HSE06+D3 predicts that BaTe2F10 in C2/c has a formation enthalpy of -2.7 eV atom⁻¹. r²SCAN+U gives In3NiO6 in No. 162 a formation enthalpy of -1.5 eV atom⁻¹. r²SCAN+rVV10 gives ZrAs2Se5 in No. 2 a formation enthalpy of -0.6 eV atom⁻¹. r²SCAN+rVV10 predicts that MgAl2Se4 in I-4 has a formation enthalpy of -1.2 eV atom⁻¹. r²SCAN+U predicts that W2NiO6 in No. 136 has a formation enthalpy of -1.9 eV atom⁻¹. r2SCAN gives CuSi2 in P-3m1 a formation enthalpy of 0.2 eV atom⁻¹. r²SCAN+rVV10 predicts that Li6SbH2I in No. 225 has a formation enthalpy of -0.7 eV atom⁻¹. r2SCAN predicts that Pd3Ge2O5 in No. 8 has a formation enthalpy of -1.2 eV atom⁻¹.